Ta2Pd3 (space group I4/mmm), (110) surface, 6.0 Å film / SevenNet-l3i5 (machine-learned potential) / surface formation energy 1.6 J/m2
FeBaSi₃ (space group I4mm), (100)-oriented surface, 8.5 Å slab / GGA-PBEsol / electronic density of states near the Fermi level (within about 0.2 eV) 0.820 states/eV per atom / degree of spin polarisation around E_F -28.33 % / largest atomic spin magnetic moment 2.096 μ_B
NiCo₈Fe₂Mn (space group Cmm2) / PBEsol+DMFT / largest long-lived d-shell local moment in the paramagnetic state 1.577 μ_B / maximum equal-time d-shell moment 2.563 μ_B / quasiparticle mass enhancement 2.255
HfZrSbAs (space group P-3m1), (11-20) surface, 5.8 Å film / r²SCAN / electronic density of states near the Fermi level (within about 0.2 eV) 0.442 states/eV per atom